We ran PET-MAD-S 1.6 (machine-learned potential) on hexagonal GaP and found that its elastic constant C44 is 41.60 GPa, its Poisson's ratio (Voigt–Reuss–Hill average) is 0.239, its empirical Vickers hardness estimate is 7.613 GPa, its vL (polycrystal) is 5.963 km/s, its polycrystalline shear wave velocity is 3.493 km/s and its ΘD (elastic) is 423.2 K. Experimentally, GaP (F-43m) has a Poisson's ratio of 0.305 (298 K), a longitudinal speed of sound of 6.32 km/s (298 K), a transverse speed of sound of 3.75 km/s and a Debye temperature of 446 K (300 K). Experimentally, GaP (sphalerite, F-43m) has a Vickers hardness of 940 kgf/mm², or 9.22 GPa (50 g load, square pyramid).
We ran GGA-PBEsol on hexagonal Na3Bi in P63/mmc and found that its elastic constant C44 is 7.35 GPa, its Poisson's ratio (Voigt–Reuss–Hill average) is 0.254, its vL (polycrystal) is 2.929 km/s, its polycrystalline shear wave velocity is 1.683 km/s and its ΘD (elastic) is 178.0 K.
We ran MACE-MPA-0 (machine-learned potential) on ScInO3 in R3c and found that its elastic constant C44 is 70.87 GPa.
We ran GGA-PBEsol on Cd2SnS3 in P-3m1 and found that its elastic constant C44 is 35.81 GPa, its Poisson's ratio (Voigt–Reuss–Hill average) is 0.320, its vL (polycrystal) is 4.487 km/s, its polycrystalline shear wave velocity is 2.308 km/s and its ΘD (elastic) is 279.0 K.